Sr-doped m-HfO₂ (P21/c), 6.25 cat% Sr, with 3.12% compensating O vacancies, fully relaxed, single Hf₃₀Sr₂O₆₂ SQS | HSE06 on r2SCAN+rVV10 geometries (remark: not checked against measurements) | highest occupied state relative to that of the ferroelectric Pca2_1 phase (anion alignment): 0.07 eV | conduction-band offset relative to the polar Pca21 phase (anion-aligned): -0.04 eV